Calculations on the reaction Ru(tmm)(CO)3 → Ru(tmm)(CO)2* + CO* (Ru(tmm)(CO)3 = tricarbonyl(trimethylenemethane)ruthenium) at a full inhibitor layer of trimethoxy(propyl)silane (bound by Si(nPr)(OMe)3 → SiC6H15O3* + ½ H2; 1.9 per nm²) on bare Ru(0001) surface (A = 1.57 nm² per cell) with rev-vdW-DF2//r²SCAN+rVV10 (remark: not checked against measurements; the inhibitors move aside, over an unknown barrier) yield a reaction energy (from the separated reactants to the adsorbed products) of -1.51 eV.

Calculations on gold on the silicon site (Au_Si) in low quartz (silicon dioxide) (charge state -1) with DFT (r2SCAN) (remark: such values missed their lab check; the frozen core may make Si's shifts 10 to 20% too large) yield an initial-state Si 2p binding-energy shift from the perfect crystal (one atom 2.1 Å from the defect's centre) of -1.21 eV, an initial-state Si 2p binding-energy shift from the perfect crystal (one atom 3.2 Å from the defect's centre) of -1.26 eV, an initial-state Si 2p binding-energy shift from the perfect crystal (one atom 3.7 Å from the defect's centre) of -1.28 eV, an initial-state Si 2p binding-energy shift from the perfect crystal (one atom 3.8 Å from the defect's centre) of -0.86 eV and an initial-state Si 2p binding-energy shift from the perfect crystal (one atom 4.3 Å from the defect's centre) of -1.25 eV.